DFT results

[r²SCAN with HSE06 band edges] barium molybdenum oxide (BaMo3O10) (P21/c), K_Ba (remark: further charges may be stable): (3+/1-) level relative to the valence band maximum = 1.37 eV, (3+/1-) level's depth below the conduction band minimum = 2.39 eV